Calculated properties

AgSnO(PO4) (C2/c), (130) surface, ending in 2 O over 2 O and O / DFT (r2SCAN) / ESS − EV (filled surface states): 0.20 eV / depth of empty surface states below the conduction band minimum: 0.89 eV / mean tensile surface stress (τ11 + τ22)/2: 2.1 N/m
trigonal CaZn2F6 (No. 162), (10-10) slab, terminated by a half layer of CaF2, with Zn beneath / DFT (r2SCAN) / ESS − EV (filled surface states): 0.30 eV / mean tensile surface stress (τ11 + τ22)/2: -0.3 N/m
tetragonal Ba8Hf3Sb4O24 (No. 139), (112) slab, terminated by a half layer of Sb, with Ba4O12 beneath / DFT (r2SCAN) / ESS − EV (filled surface states): 0.47 eV / mean tensile surface stress (τ11 + τ22)/2: 0.1 N/m
LiScSi2O6 pyroxene (No. 15), (110) slab, O-terminated, with Sc beneath / DFT (r2SCAN) / ESS − EV (filled surface states): 0.75 eV / mean tensile surface stress (τ11 + τ22)/2: 1.5 N/m
β-nickel pyrophosphate, (110) slab, terminated by 2 O, with Ni beneath / r2SCAN+U / ESS − EV (filled surface states): 0.24 eV / depth of empty surface states below the conduction band minimum: 0.46 eV / mean tensile surface stress (τ11 + τ22)/2: 2.4 N/m
trigonal CaAl12Si4O27 (No. 147), (10-10) slab, O-terminated, with AlO, O and O beneath / DFT (r2SCAN) / ESS − EV (filled surface states): 1.03 eV / depth of empty surface states below the conduction band minimum: 1.26 eV / mean tensile surface stress (τ11 + τ22)/2: 1.8 N/m
CsZn2HP2O8 (Cmce), (010) surface, ending in half a plane of CsH over O / DFT (r2SCAN) / ESS − EV (filled surface states): 0.27 eV / mean tensile surface stress (τ11 + τ22)/2: 0.4 N/m
corundum-type Mg4Nb2O9, (10-10) slab, Mg2O2-terminated, with O beneath / DFT (r2SCAN) / ESS − EV (filled surface states): 0.17 eV / mean tensile surface stress (τ11 + τ22)/2: -0.7 N/m
LiBa2Cu3O6 (Fmmm), (111) surface, ending in half a plane of Cu over O / DFT (r2SCAN) / ESS − EV (filled surface states): 0.35 eV / mean tensile surface stress (τ11 + τ22)/2: -0.2 N/m
melilite-type Na2ZnV2O7, (101) slab, terminated by O (out of 3 O), with Na, 2 O (out of 3 O) and V beneath / DFT (r2SCAN) / ESS − EV (filled surface states): 0.41 eV / mean tensile surface stress (τ11 + τ22)/2: 0.1 N/m
stillwellite-type lead borophosphate, (10-10) slab, O-terminated, with O and PbP beneath / DFT (r2SCAN) / ESS − EV (filled surface states): 0.77 eV / mean tensile surface stress (τ11 + τ22)/2: 0.5 N/m
calcite-type scandium borate, (01-12) slab, terminated by a half layer of BO, with O beneath / DFT (r2SCAN) / ESS − EV (filled surface states): 0.46 eV / mean tensile surface stress (τ11 + τ22)/2: 1.0 N/m